Calculated properties

At the r2SCAN level, a neutral vacant calcium site in novgorodovaite (CaCH2O3Cl) (32-atom cell) shows a computed largest Eg near the Fermi energy of 4.073 eV and a computed energy gap between occupied and unoccupied states of 4.073 eV. According to revPBE, a neutral In-on-As antisite in In3AsSb2 (space group P3m1) (24-atom cell) has a density of states N(E) averaged over approximately EF ± 0.4 eV of 0.237 states/eV per atom. At the LDA level, the (11-20) surface of BaAlSi (space group P-6m2) (8.6 Å film) shows an E_vac − EF of 3.39 eV. According to r2SCAN, a (001)-oriented film of Cu3Al2 (about 10 Å thick ({103} on the underlying tetragonal axes)) has an E_vac − EF of 4.46 eV. At the PBEsol level, a neutral vacant titanium site (site 3 of 4) in monoclinic Hf3TaTi4Si8 (space group Pm) (32-atom cell) shows a mean radial displacement of the defect's first coordination shell (positive outward) of -0.042 Å and a max. displacement of host atoms of 0.103 Å. According to PET-OMAD-S+D3(BJ) (machine-learned potential), a nanosheet of gamma-gallium monoselenide (3 layers) has an energy of cleavage of 0.51 J/m². At the MACE-MPA-0 (machine-learned potential) level, Nb substituting for Mo in MoVS4 (space group P-6m2) (1 in 4) (remark: doubtful: it includes the strain energy of another functional's geometry) shows a substitution energy of -0.47 eV. At the PBE level, neutral gallium on the copper site in tetragonal BaCuGaP2 (space group I-4m2) (25-atom cell) (remark: doubtful) shows a density of states N(E) averaged over approximately EF ± 0.4 eV of 0.205 states/eV per atom. According to PBEsol, a neutral vacant magnesium site in tetragonal MgLuIn3Ga3 (space group P-4m2) (32-atom cell) has a density of states N(E) averaged over approximately EF ± 0.4 eV of 0.454 states/eV per atom. At the r2SCAN level, a silicon-on-aluminum substitution (site 1 of 3) in hexagonal HAl5O8 (space group P63mc) (1 in 10) shows a net magnetic moment of the simulation cell (spin only) of 1 μ_B. At the PBEsol level, the (001) surface of cubic gold diantimonide (AuSb2) (space group Pa-3) (13.6 Å film) (remark: doubtful: it includes the strain energy of another functional's geometry) shows a surface energy per unit area of 0.59 J/m². According to PBE, a B2 cobalt monoaluminide(110) slab (space group Pm-3m) (4.0 Å film) has an E_vac − EF of 4.72 eV. At the PBE level, a nanosheet of PtSTe (remark: doubtful) shows a VBM depth below vacuum of 4.76 eV. At the PBE level, a rhombohedral NiMn(10-10) slab (space group R-3m) (7.7 Å film) (remark: doubtful) shows an E_vac − EF of 4.22 eV. At the PBEsol level, cubic ordered Cd0.75Hg0.25Te (space group Pm-3m) (remark: doubtful) shows a density of states N(E) averaged over approximately EF ± 0.4 eV of 0.389 states/eV per atom. At the PBE+D3(BJ) level, a nanosheet of P-aurous bromide (2 layers) (remark: doubtful) shows a directionally averaged hole effective mass (harmonic mean) of 0.420 mₑ. At the r2SCAN level, a barium-on-lanthanum substitution (6-fold site) in monoclinic La3Ag4Sn4 (space group C2/m) (1 in 9) shows a density of states N(E) averaged over approximately EF ± 0.4 eV of 0.287 states/eV per atom. According to PBEsol, the (010) surface of monoclinic zinc germanium dinitride (ZnGeN2) (space group P21/c) (6.4 Å film) has a surface energy per unit area of 1.43 J/m². At the RPBE level, LiPt (space group P-6m2) shows a density of states N(E) averaged over approximately EF ± 0.2 eV of 0.315 states/eV per atom and a Fermi velocity averaged over the Fermi surface of 8.654 10⁵ m/s. At the r2SCAN+D4 level, a nanosheet of orthorhombic diantimony triselenide (Sb2Se3) (space group Pnma) (1 layer) shows a computed minimum direct energy gap of 1.080 eV. Experimentally, bulk Sb2Se3 (orthorhombic, Pnma) has a smallest direct gap of 1.17 eV (298 K). At the PBEsol level, a copper-on-cobalt substitution in tetragonal CoAl6 (space group I4/mmm) (1 in 5) shows a density of states N(E) averaged over approximately EF ± 0.4 eV of 0.426 states/eV per atom. According to PBE, the neutral hydrogen interstitial in rhombohedral diiron trioxide (Fe2O3) (space group R-3c) (40-atom cell) has a max. displacement of host atoms of 0.195 Å. According to r2SCAN+SOC, a tetragonal PdPb2(101) slab (space group I4/mcm) (9.1 Å film) has an E_vac − EF of 3.98 eV. At the PET-MAD-S 1.6 (machine-learned potential) level, a nanosheet of SnGe3S2Se6 shows a mixing enthalpy ΔH_mix with respect to Sn2SSe3 and Ge2SSe3 in the same 2D structure of 17.44 meV atom⁻¹. At the PBE0@PBE level, a nanosheet of orthorhombic ordered Sn0.5Ge0.5S (space group Pmc21) (1 layer) shows a computed energy band gap of 2.69 eV. At the r2SCAN level, a ThCr2Si2-type BaRh2As2(101) slab (7.7 Å film) shows a surface energy per unit area of 0.79 J/m². According to HSE06@PBE, a nanosheet of monoclinic HfPtS2Se2 (space group Pm) (1 layer) has a computed energy band gap of 1.20 eV. According to PET-MAD-S 1.6+D3(BJ) (machine-learned potential), monoclinic Ge4SnSiN8 (space group Pm) has a Voigt–Reuss–Hill shear modulus of 74.49 GPa, a VRH Young's modulus of 192.7 GPa, a max. Γ phonon freq. (computed cell) of 953.1 cm-1 and a ΔH_mix relative to Ge2SiN4 (P21/m) and Ge2SnN4 (P21/m) of 48.26 meV atom⁻¹. According to PBE, an orthorhombic Li3PS2Se2(110) slab (space group Fmm2) (11.6 Å film) has an electron affinity χ of 3.72 eV. At the PBEsol level, monoclinic Ba4Y2ScInSe10 (space group Cm) shows a ΔH_mix relative to Ba2YInSe5 (Cmc21) and Ba2YScSe5 (Cmc21) of 3.484 meV atom⁻¹ and a directionally averaged hole effective mass (harmonic mean) of 0.458 mₑ. According to HSE06@PBE, the (001) surface of GeSi2N4 (space group P21/m) (13.6 Å film) has a computed energy band gap of 4.45 eV. At the PET-OMat-S (machine-learned potential) level, Bi3Fe2NiS8 (space group R3m) shows a Voigt–Reuss–Hill shear modulus of 22.04 GPa, a VRH Young's modulus of 58.53 GPa, a max. Γ phonon freq. (computed cell) of 306.1 cm-1 and a ΔH_mix relative to Bi3Fe3S8 (R-3m) and Bi3Ni3S8 (R-3m) of -1.503 meV atom⁻¹.